With PBEsol ΔSCF on r2SCAN+rVV10 geometries, we obtain for a surface Hf atom (bonded to 4 F and 4 O; 2.2 Å below the adsorbate-free surface's top heavy atom) beside reacted AlHMe2 (split into CH3Al (on F) and CH4 (with no bond to the surface)) on fluorinated monoclinic HfO<sub>2</sub>(-111) surface (18.3 F/nm²) (θ = 0.76 nm⁻²) (remark: its lab check passed, but had no case like this; the surface is metastable, as it has a lower form; its calibration, in a metal, may not carry over; other products may be lower; less sure, as electrons probably drifted into a level that the hole pulls down; less sure for a transition metal in a compound) a BE(Hf 4f7/2) relative to E<sub>vac</sub> of the surface prior to adsorption (single-line experimental calibration) of 24.33 eV.